Computed values

We ran LDA on an In atom occupying a Sn lattice site (In_Sn) (site 2 of 2) in Sn₃Ag₂Se₈ in C2/m (1 out of 6) (remark: doubtful: it includes the strain energy of another functional's geometry) and found that its substitution energy is 0.24 eV.
When the (11-20) surface of Zr3O in P6322 (8.4 Å film) is calculated with PBEsol, the surface energy is 2.35 J/m².
We ran PBEsol on ordered Cs₁.₅Rb₀.₅CuP in Pm and found that its calculated widest gap near the Fermi level is 0.688 eV and its calculated gap between filled and empty levels is 0.688 eV.
We ran LDA on the (100) surface of Ti2ZnAl3 in Cmmm (3.8 Å film) and found that its density of states within about 0.2 eV of the Fermi level is 1.314 states/eV per atom.
We ran HSE06+D3(BJ) on a neutral Se-site vacancy (V_Se) (site 1 of 5) in ordered TiPtSe₂.₅Te₁.₅ in P3m1 (simulation box of 36 atoms) and found that its net spin moment of the cell is 2.327 μB and its largest spin moment on one atom is 0.743 μB.
We ran LDA on ε-tantalum mononitride in P6̄2m and found that its density of states within about 0.4 eV of the Fermi level is 0.121 states/eV per atom.
When BiSc₂Se in R3m is calculated with vdW-DF2, the density of states within about 0.4 eV of the Fermi level is 0.616 states/eV per atom.
We ran HSEsol on the (010) surface of Nb5Al in Cmmm (6.8 Å film) (remark: doubtful: it includes the strain energy of another functional's geometry) and found that its surface energy is 2.94 J/m².
We ran HISS on Ag substituting for Y in YSi2 in P6/mmm (1 in 8) and found that its density of states within about 0.4 eV of the Fermi level is 0.400 states/eV per atom.
When a neutral Ta interstitial (Taᵢ) in TaTe₃ in P2₁/m (32-atom supercell, Ta-rich conditions) is calculated with vdW-DF-cx (remark: doubtful: it includes the strain energy of another functional's geometry), the defect formation energy is 1.33 eV.
When an As atom occupying a Sb lattice site (As_Sb) (8-fold site) in TiLa₃Sb₅ in P6₃/mcm (1 out of 20) is calculated with PBEsol, the density of states within about 0.4 eV of the Fermi level is 0.390 states/eV per atom.
We ran PET-OMat-S (machine-learned potential) on a (112̄0)-oriented surface of Sc₂SiSe in R3̄m (film thickness 11.3 Å) and found that its surface energy is 1.17 J/m².
When the (010) surface of GaTaO4 in Pbcn (11.6 Å film) is calculated with r2SCAN+D3(BJ), the electron affinity is 3.61 eV.
When Al₂Ga₃N₃SbAs in Cm is calculated with r2SCAN, the volume is 15.6 Å³ per atom.
We ran HSE06 on a Zn atom occupying a Pt lattice site (Zn_Pt) (site 3 of 4) in Sn₂AlPt₉ in P4/mmm (1 out of 36) and found that its density of states within about 0.4 eV of the Fermi level is 0.260 states/eV per atom.
When a (10-10) film of BaGa5 (about 8 Å thick, with Pt for the outermost Ga) is calculated with rMS-RPBEl, the work function is 3.20 eV.
We ran HSE06 on a vanadium atom occupying a Ti lattice site (site 3 of 3) in Ti₃PbO₇ in P2₁/m (1 out of 12) (remark: doubtful: differences from other cells or methods may come from unequal k-meshes, smearings or other settings) and found that its largest spin moment on one atom is 0.790 μB.
We ran PBEsol on a (010)-oriented surface of ordered BeHg₀.₅Zn₀.₅S₂ in Cm (film thickness 9.2 Å) and found that its ionization potential is 5.92 eV.
We ran r2SCAN+rVV10 on ordered SnS₁.₇₅Te₀.₂₅ in Pm and found that its energy of formation is -0.51 eV per atom.
When CoMg₂Li₉O₃ in P3̄m1 is calculated with r2SCAN, the volume is 13.0 Å³ per atom.
We ran r2SCAN on the (100) surface of Cs2SnCl2I2 in I4/mmm (13.8 Å film) and found that its electron affinity is 2.73 eV.
When a Zr atom occupying a Ti lattice site (Zr_Ti) in GaV₂Ti₂S₈ in Imm2 (1 out of 4) is calculated with HSE06 (remark: doubtful: the cells may be in different spin or electronic states, so their differences needn't come from the stated change), the net spin moment of the cell is 10 μB and the largest spin moment on one atom is 2.078 μB.
We ran r2SCAN on LuYLa₂O₆ in R3 and found that its hole mass (harmonic mean over directions) is 1.590 m_e, its shear modulus (Hill average) is 50.21 GPa, its Young's modulus (Hill average) is 133.6 GPa, its energy of mixing from LaLuO3 and LaYO3 in the R-3 structure is 0.278 meV/atom, its Poisson's ratio (Hill average) is 0.330 and its longitudinal speed of sound in a polycrystal is 5.429 km/s.
When neutral antisite Zr on the Hf sublattice (Zr_Hf) (site 2 of 2) in TiZrHf₄N₆ in P3 (simulation box of 36 atoms) is calculated with PBEsol, the density of states within about 0.4 eV of the Fermi level is 0.272 states/eV per atom.
When CmCdO2 in P4/mmm is calculated with WC, the largest spin moment on one atom is 6.502 μB.
When ZnTa2N4 in Fd-3m is calculated with MACE-MPA-0 (machine-learned potential), the longitudinal speed of sound in a polycrystal is 5.698 km/s, the transverse speed of sound in a polycrystal is 3.141 km/s and the elastic Debye temperature is 455.0 K.
When a (110)-oriented surface of Al₂IrCr in Fm3̄m (film thickness 8.5 Å) is calculated with PBEsol, the calculated band gap is 0.00 eV.
When a Pd atom occupying a Cu lattice site (Pd_Cu) in 2H-copper(I) aluminate (1 out of 8) is calculated with PBEsol+DMFT, the largest lasting moment of a d shell in the paramagnet is 0.068 μB and the largest instantaneous moment of a d shell is 0.562 μB.
We ran HSE06 on LaIrO5 in C2/c and found that its energy of formation is -1.42 eV per atom.
When a (110)-oriented surface of ZnIrMnTi in F4̄3m (film thickness 8.5 Å) is calculated with LDA, the net moment is 0.66 μB per atom.
When Mg₂CaPAs in P3m1 is calculated with r2SCAN, the lattice constant a is 4.287 Å and the lattice constant c is 7.037 Å.
When a (001)-oriented surface of ZnCaO₂ in Pnma (film thickness 5.3 Å) is calculated with r2SCAN+D3(BJ)-ATM, the surface energy is 1.22 J/m².